Compound & Space group & Case & Functional & Result \\
\hline
GaNOZn & #29 & -1.5% uniaxial strain parallel to [100] & HSE & theoretical direct band gap 2.660 eV \\
Cd$_{5}$Li$_{4}$ & #139 & - & PET-OMat-S (machine-learned potential) & stiffness matrix element C44 24.29 GPa; Hill-averaged Poisson ratio 0.350; polycrystalline longitudinal elastic wave velocity v$_{l}$ 2.908 km/s; transverse elastic wave velocity in the polycrystal 1.398 km/s; Debye temperature from elastic constants 172.7 K \\